{"compound": "TaWS4", "system": "sheet, -1.5% uniaxial strain in its plane, at right angles to a shortest lattice vector", "method": "MACE-MPA-0 (machine-learned potential)", "minimum optical phonon frequency ω_min at the Γ point (imaginary modes negative) [cm⁻¹]": 74.82}
{"compound": "tetragonal Zr2Ta3C5", "space_group": "I4/mmm", "method": "DFT-PBEsol", "E_form [eV per atom]": -0.77}
{"compound": "rhombohedral SnPbLa2O6", "space_group": "R-3", "method": "DFT-PBEsol", "atomic volume [A^3/atom]": 15.9}
{"compound": "trigonal MoNbCN", "space_group": "P3m1", "system": "-2.4% isotropic strain within the (0001) plane", "method": "AM05", "N(E) within ~0.2 eV of E_F [states/eV per atom]": 0.234, "E_strain [meV/atom]": 27.63, "average in-plane stress (tensile positive) [GPa]": -18.21}
{"compound": "ordered As2S0.5Se2.5", "system": "two-dimensional crystal", "method": "DFT-PBE", "remark": "doubtful: it includes the strain energy of another functional's geometry", "E_form [eV per atom]": -0.11}
{"compound": "hexagonal ordered AlSe0.5S0.5", "space_group": "P-6m2", "method": "PBE+D3(BJ)", "remark": "without LO-TO splitting", "top zone-centre optical mode [cm⁻¹]": 484}
{"compound": "FeCoGa2", "space_group": "P4/mmm", "system": "-1.2% uniaxial strain along [110]", "method": "DFT-PBEsol", "cell parameter a [Å]": 2.828, "length of lattice vector c [Å]": 5.728, "volumetric mass density [g/cm3]": 9.214, "average distance from each atom to its closest neighbor [Å]": 2.448, "distance from iron to the closest atom in its first coordination shell [Å]": 2.447, "longest Fe bond length in the first coordination shell [Å]": 2.467}
{"compound": "tetragonal Ru2MoNb", "space_group": "P4/mmm", "system": "+1.5% isotropic strain within the (100) plane", "method": "PET-OMAD-S (machine-learned potential)", "atomic volume [A^3/atom]": 15.1}
{"compound": "monoclinic Sn2NiCu3Ag2", "space_group": "Pm", "system": "-2.4% isotropic strain within the (001) plane", "method": "DFT-PBE", "cell parameter a [Å]": 4.904, "b [Å]": 4.353, "length of lattice vector c [Å]": 5.924, "volumetric mass density [g/cm3]": 9.231, "average distance from each atom to its closest neighbor [Å]": 2.649, "distance from copper to the closest atom in its first coordination shell [Å]": 2.574}
{"compound": "tetragonal AgYAs2", "space_group": "P4/nmm", "method": "DFT (LDA)", "N(E) within ~0.2 eV of E_F [states/eV per atom]": 0.288}
{"compound": "tetragonal NbRuBa2O6", "space_group": "P4/mmm", "system": "+3% isotropic strain within the (001) plane", "method": "DFT-PBE", "net spin moment [μ_B/atom]": 0.14}
{"compound": "PdTe2", "space_group": "P-3m1", "system": "+2.25% shear strain between [1-100] and [0001]", "method": "DFT-PBEsol", "remark": "without LO-TO splitting", "top zone-centre optical mode [cm⁻¹]": 186}
{"compound": "orthorhombic SiMoO5", "space_group": "Amm2", "method": "DFT-HSE06", "computed bandgap energy [eV]": 0.00}
{"compound": "trigonal ordered InP0.75As0.25", "space_group": "P3m1", "method": "DFT-PBE", "atomic volume [A^3/atom]": 27.4}
{"compound": "orthorhombic Al3BSb2As2", "space_group": "Pmm2", "method": "DFT-PBE", "E_form [eV per atom]": -0.03}
{"compound": "hexagonal ZrTaN2", "space_group": "P-6m2", "system": "in the unit cell of HfZrN2", "method": "DFT-PBE", "remark": "doubtful", "mean magnitude of the group velocity on the Fermi surface [10⁵ m/s]": 4.328}
{"compound": "trigonal Zn2CdMgO4", "space_group": "P3m1", "system": "-0.75% isotropic strain within the (0001) plane", "method": "DFT-PBEsol", "computed smallest valence-to-conduction band gap at the same k-point [eV]": 0.369}
{"compound": "monoclinic NbHf", "space_group": "C2/m", "method": "DFT-PBEsol", "cell parameter a [Å]": 20.23, "b [Å]": 2.934, "length of lattice vector c [Å]": 5.328, "volumetric mass density [g/cm3]": 11.53, "average distance from each atom to its closest neighbor [Å]": 2.848, "conventional unit cell angle β [degrees]": 98.34}
{"compound": "tetragonal Cs2SiBrI5", "space_group": "I4mm", "method": "DFT-r2SCAN", "remark": "doubtful", "harmonic mean of the directional hole effective masses [m0]": 0.883}
{"compound": "tetragonal CuSr2O2Br2", "space_group": "I4/mmm", "method": "LDA+U", "N(E) within ~0.2 eV of E_F [states/eV per atom]": 0.123}
{"compound": "rhombohedral Nb4TiC2N3", "space_group": "R-3m", "system": "at a pressure of 7.5 GPa", "method": "PET-OMAD-S (machine-learned potential)", "atomic volume [A^3/atom]": 10.3}
{"compound": "monoclinic NiPt2ZrSi4", "space_group": "Pm", "method": "PET-OMat-S (machine-learned potential)", "remark": "without LO-TO splitting", "top zone-centre optical mode [cm⁻¹]": 389}
{"compound": "hexagonal SnSc2NiO6", "space_group": "P-6m2", "method": "DFT-r2SCAN", "computed bandgap energy [eV]": 0.00}
{"compound": "tetragonal RuSrO3", "space_group": "I4/mcm", "system": "+1.5% isotropic strain within the (110) plane", "method": "DFT-PBEsol", "net spin moment [μ_B/atom]": 0.33, "lab value": "unstrained RuSrO3 (Pnma): saturation moment per atom 0.32 μB"}